Calculated properties

isolated neutral Cr–Ru atom pair, lowest electronic state found, spin-unrestricted; scalar-relativistic Hartree-Fock (remark: unlike r2SCAN's); net unpaired electron count at an internuclear distance of 0.45 Å: 2